{"compound": "Pt5Cu3Al2", "space_group": "C2/m", "system": "substitutional Zn on the Pt site (next to 2 Al, 4 Cu and 6 Pt), 20% Zn-doped", "method": "PBEsol", "N(E) within ~0.4 eV of E_F [states/eV per atom]": 0.477}
{"compound": "WSiC2", "space_group": "P6_3mc", "method": "PBE", "N(E) within ~0.4 eV of E_F [states/eV per atom]": 0.440}
{"compound": "ZrSnS2Se2", "space_group": "P2/m", "system": "ε_biaxial = +3%, strain plane (100) in the ordered-cell basis", "method": "LDA", "N(E) within ~0.4 eV of E_F [states/eV per atom]": 0.281}
{"compound": "PdAsBr", "space_group": "P2_12_12_1", "method": "PBEsol", "N(E) within ~0.4 eV of E_F [states/eV per atom]": 0.422}
{"compound": "Ru2Al3", "space_group": "I4/mmm", "system": "substitutional Pb on the Al site (next to 9 Al and 5 Ru), 1 out of 15", "method": "optB88-vdW", "N(E) within ~0.4 eV of E_F [states/eV per atom]": 0.299}
{"compound": "Si5C3Ge2", "space_group": "Cm", "system": "neutral Si vacancy (site 5 of 5), supercell of 30 atoms", "method": "PBE", "remark": "doubtful: the average over energy may be far from the value at the Fermi level itself, and can even change the other way", "N(E) within ~0.4 eV of E_F [states/eV per atom]": 0.140}
{"compound": "SnMoSe4", "space_group": "P-6m2", "system": "substitutional As on the Se site (next to 3 Mo), 1 out of 16", "method": "PBE+D3(BJ)", "N(E) within ~0.4 eV of E_F [states/eV per atom]": 0.307}
{"compound": "NaLiSc2Te4", "space_group": "P4/mmm", "system": "substitutional Br on the Te site (next to 2 Na and 4 Sc), 6.25% Br-doped", "method": "PBE", "remark": "doubtful: the average over energy may be far from the value at the Fermi level itself, and can even change the other way", "N(E) within ~0.4 eV of E_F [states/eV per atom]": 0.186}
{"compound": "W", "space_group": "Im-3m", "system": "Zn substituting for W, 1 in 32", "method": "r2SCAN", "N(E) within ~0.4 eV of E_F [states/eV per atom]": 0.398}
{"compound": "WNbS3Te", "space_group": "P3m1", "method": "PBE", "remark": "doubtful", "N(E) within ~0.4 eV of E_F [states/eV per atom]": 0.484}
{"compound": "HfZrN2", "space_group": "P4/mmm", "system": "neutral Zr vacancy, 32-atom supercell at +1% (001) epitaxial strain", "method": "PBEsol", "N(E) within ~0.4 eV of E_F [states/eV per atom]": 0.310}
{"compound": "Si3C2Ge", "space_group": "Imm2", "method": "LDA", "N(E) within ~0.4 eV of E_F [states/eV per atom]": 0.134}